Computed values

crystal; case; method; remark; share of the conduction band minimum on layer 2 from the bottom [%]; share of the conduction band minimum on layer 3 from the bottom [%]
stack of α-In2Se3-type In2S3 (fourfold side down), α-In2Se3-type In2S3 (fourfold side up) and α-In2Se3-type In2S3 (fourfold side down) (bottom to top) in AbBcA BcAaB AbBcA stacking; stacking sequence read from the bottom up, capital letters denote anions; r²SCAN+rVV10; not checked against measurements; 46; 43
stack of MoS2, WS2 and WS2 (bottom to top) in AbA BaB CbC stacking; stacking notation starts at the bottom, capitals mark anions, common in-plane lattice imposed on the layers; rev-vdW-DF2 with spin-orbit coupling; not checked against measurements; 40; 21
3-layer stack of H-MoTe2 in AbA CaC AcA stacking; stacking sequence read from the bottom up, capital letters denote anions; r²SCAN+rVV10; not checked against measurements; 52; 33
3-layer stack of GaSe in AbbA BccB AbbA stacking; stacking sequence read from the bottom up, capital letters denote anions; r²SCAN+rVV10; not checked against measurements; 41; 29
three-layer WSe2/MoSe2/WSe2 van der Waals heterostructure with the bottom-to-top stacking sequence AbA CaC AbA; stacking notation starts at the bottom, capitals mark anions, common in-plane lattice imposed on the layers; r²SCAN+rVV10; not checked against measurements; 100; 0.00